Computed values

PBEsol gives Au₄Br₃Cl (Imm2) a hole mass (harmonic mean over directions) of 0.377 m_e, a highest zone-centre vibration of the computed cell of 316.2 cm⁻¹ and an energy of mixing from AuCl and AuBr in the I41/amd structure of 0.163 meV/atom.

PBEsol gives HfZrTiGeO₈ (I4̄) a hole mass (harmonic mean over directions) of 1.998 m_e.

PBE gives CuAlHf₂O₆ (R3) (remark: doubtful) a hole mass (harmonic mean over directions) of 4.356 m_e.

PBE gives Hf₂N₂ClBr (R3m) a hole mass (harmonic mean over directions) of 1.125 m_e.

LDA gives a sheet of PbBr2 (Pnma) (1 layer) (remark: doubtful) a hole mass (harmonic mean over directions) of 1.496 m_e.

PBEsol predicts that AlGaAs₂ (Cm) has a hole mass (harmonic mean over directions) of 0.152 m_e.

PBE+D3(BJ) gives a freestanding sheet of WMoS₂Se₂ (Cm) (thickness of 2 layers) a hole mass (harmonic mean over directions) of 1.212 m_e.

PBE+D3(BJ) gives In₂Ga₂Se₃Te (Pm) (remark: doubtful: the gap is so narrow that the bands may be inverted) a hole mass (harmonic mean over directions) of 0.124 m_e.

LDA predicts that CdHgZn₂S₄ (Pm) has a hole mass (harmonic mean over directions) of 0.228 m_e.

LDA (VWN) gives a freestanding sheet of 2H-SnS₂ (P3̄m1) (thickness of 2 layers) a hole mass (harmonic mean over directions) of 0.429 m_e.

r2SCAN gives Na2Bi2SO3 (Imm2) a hole mass (harmonic mean over directions) of 1.181 m_e.

r2SCAN gives HfSiO4 (I41/amd) a hole mass (harmonic mean over directions) of 2.381 m_e and a highest zone-centre vibration of the computed cell of 1026 cm⁻¹.

PBE predicts that BiSb₃Se₂Te₄ (Cm) (remark: doubtful: the gap is so narrow that the bands may be inverted) has a hole mass (harmonic mean over directions) of 0.247 m_e.

PBEsol gives Si₂GeO₆ (C2) (remark: doubtful) a hole mass (harmonic mean over directions) of 3.374 m_e.

PBE predicts that Al₅AsSb₄ (R3m) has a hole mass (harmonic mean over directions) of 0.191 m_e.

rev-vdW-DF2 gives WSeTe (Pnnm) (remark: doubtful) a hole mass (harmonic mean over directions) of 1.135 m_e.